DFT results

BP (F-43m) at 3.12% Sn occupancy of the B site (1.3×10²¹ Sn atoms per cm³), periodic array of neutral dopants, at the undoped r2SCAN lattice, no spin-orbit coupling
functional: LAK on r²SCAN geometries
remark: the same calculation in HSE06 missed its lab check
Fermi level above the valence band edge: 1.870 eV
optical effective mass of the electrons: 0.417 m_e
unscreened plasma energy: 2.10 eV

crystalline InGaZnO4 (R3m) containing 7.7×10²⁰ cm⁻³ of substitutional Ta on 6.25% of the Zn positions, crystal with Ga and Zn in separate layers, periodic array of neutral dopants, at the undoped r2SCAN lattice, site symmetry m, no spin-orbit coupling
functional: TASK on r²SCAN geometries
remark: the same calculation in HSE06 missed its lab check
Fermi level above the valence band edge: 4.213 eV
rise of the absorption edge: 1.567 eV
optical effective mass of the electrons: 0.662 m_e
unscreened plasma energy: 2.19 eV

sulfur-doped cubic BN (space group F-43m), 3.12% N-site substitution, 2.7×10²¹ cm⁻³, periodic array of neutral dopants, at the undoped r2SCAN lattice, no spin-orbit coupling
functional: TASK on r²SCAN geometries
remark: the same calculation in HSE06 missed its lab check
Fermi level above the valence band edge: 5.870 eV
optical effective mass of the electrons: 0.438 m_e
unscreened plasma energy: 2.89 eV

Sb-substituted InGaZnO4 (R3m, 11.1% of the Zn sublattice, 1.4×10²¹ cm⁻³), crystal with Ga and Zn in separate layers, periodic array of neutral dopants, at the undoped r2SCAN lattice, site symmetry m, no spin-orbit coupling
functional: LAK on r²SCAN geometries
remark: the same calculation in HSE06 missed its lab check; another form is close in energy, and other methods may prefer it
Fermi level above the valence band edge: 3.541 eV
rise of the absorption edge: 1.574 eV
optical effective mass of the electrons: 0.516 m_e
unscreened plasma energy: 1.91 eV

GaN (P63mc) with Zr on 6.25% of the Ga sites (2.7×10²¹ cm⁻³), periodic array of neutral dopants, at the undoped r2SCAN lattice, no spin-orbit coupling
functional: TASK on r²SCAN geometries
remark: the same calculation in HSE06 missed its lab check; dopant states pin the Fermi level, so the carrier count is an estimate
Fermi level above the valence band edge: 4.527 eV
rise of the absorption edge: 1.766 eV

BP (F-43m) at 3.12% S occupancy of the P site (1.3×10²¹ S atoms per cm³), periodic array of neutral dopants, at the undoped r2SCAN lattice, no spin-orbit coupling
functional: TASK on r²SCAN geometries
remark: the same calculation in HSE06 missed its lab check
Fermi level above the valence band edge: 1.775 eV
optical effective mass of the electrons: 0.403 m_e
unscreened plasma energy: 2.14 eV

cubic In2O3 (space group Ia-3) in which Nb replaces 1.56% of the In atoms (4.8×10²⁰ cm⁻³), periodic array of neutral dopants, site beside 6 O, at the undoped r2SCAN lattice, site symmetry 2, no spin-orbit coupling
functional: LAK on r²SCAN geometries
remark: the same calculation in HSE06 missed its lab check; the Fermi level is uncertain
Fermi level above the valence band edge: 3.097 eV
rise of the absorption edge: 1.192 eV

Si3Ge:Bi (P-4m2, [Bi] = 1.9×10²⁰ cm⁻³, 0.521% of Si sites), ordered alloy, periodic array of neutral dopants, site beside 2 Si and 2 Ge, at the undoped r2SCAN lattice, site symmetry mm2, no spin-orbit coupling
functional: TASK on r²SCAN geometries
remark: the same calculation in HSE06 missed its lab check; another form is close in energy, and other methods may prefer it; the sampled k-points may miss some valleys
Fermi level above the valence band edge: 0.990 eV
optical effective mass of the electrons: 0.475 m_e
unscreened plasma energy: 0.740 eV

wurtzite CdSe (P63mc) with In on 2.78% of the Cd sites (4.9×10²⁰ cm⁻³), periodic array of neutral dopants, at the undoped r2SCAN+rVV10 lattice, no spin-orbit coupling
functional: TASK on r²SCAN geometries
remark: the same calculation in HSE06 missed its lab check
Fermi level above the valence band edge: 2.806 eV
rise of the absorption edge: 0.869 eV

I-doped SnO2 (P42/mnm, 1.04% of O sites substituted, 5.7×10²⁰ cm⁻³), periodic array of neutral dopants, at the undoped r2SCAN lattice, site symmetry m, no spin-orbit coupling
functional: TASK on r²SCAN geometries
remark: the same calculation in HSE06 missed its lab check; another form is close in energy, and other methods may prefer it
Fermi level above the valence band edge: 3.517 eV
rise of the absorption edge: 0.992 eV
optical effective mass of the electrons: 0.365 m_e
unscreened plasma energy: 1.47 eV

F-doped α-Ga2O3 (space group R-3c), 1.04% F on the O sublattice, 6.5×10²⁰ cm⁻³, periodic array of neutral dopants, at the undoped r2SCAN lattice, no spin-orbit coupling
functional: LAK on r²SCAN geometries
remark: the same calculation in HSE06 missed its lab check
Fermi level above the valence band edge: 4.657 eV
optical effective mass of the electrons: 0.376 m_e
unscreened plasma energy: 1.54 eV

α-phase Ga2O3 (space group R-3c) with 2.08% of the O atoms replaced by F (1.3×10²¹ cm⁻³), periodic array of neutral dopants, at the undoped r2SCAN lattice, no spin-orbit coupling
functional: LAK on r²SCAN geometries
remark: the same calculation in HSE06 missed its lab check
Fermi level above the valence band edge: 5.018 eV
optical effective mass of the electrons: 0.440 m_e
unscreened plasma energy: 2.02 eV

ZnO (space group P63mc) doped with 2.6×10²¹ cm⁻³ As (6.25% of the Zn sublattice), periodic array of neutral dopants, at the undoped r2SCAN lattice, site symmetry m, no spin-orbit coupling
functional: LAK on r²SCAN geometries
remark: the same calculation in HSE06 missed its lab check; the Fermi level is uncertain
Fermi level above the valence band edge: 3.171 eV
rise of the absorption edge: 1.934 eV

wurtzite CdSe (P63mc) with Cl on 1.39% of the Se sites (2.4×10²⁰ cm⁻³), periodic array of neutral dopants, at the undoped r2SCAN+rVV10 lattice, no spin-orbit coupling
functional: r2SCAN
remark: the same calculation in HSE06 missed its lab check
Fermi level above the valence band edge: 1.910 eV
rise of the absorption edge: 0.881 eV
optical effective mass of the electrons: 0.263 m_e
unscreened plasma energy: 1.13 eV

CdSe:Br (wurtzite, P6₃mc) with Br replacing 1.39% of the Se atoms (2.4×10²⁰ cm⁻³), periodic array of neutral dopants, at the undoped r2SCAN+rVV10 lattice, no spin-orbit coupling
functional: TASK on r²SCAN geometries
remark: the same calculation in HSE06 missed its lab check
Fermi level above the valence band edge: 2.744 eV
rise of the absorption edge: 0.754 eV
optical effective mass of the electrons: 0.276 m_e
unscreened plasma energy: 1.10 eV

anatase TiO2 (I41/amd) with Ta on 6.25% of the Ti sites (1.8×10²¹ cm⁻³), periodic array of neutral dopants, at the undoped r2SCAN lattice, no spin-orbit coupling
functional: HSE06 on r²SCAN geometries
remark: this method missed its lab check
Fermi level above the valence band edge: 4.147 eV
optical effective mass of the electrons: 0.939 m_e
unscreened plasma energy: 1.64 eV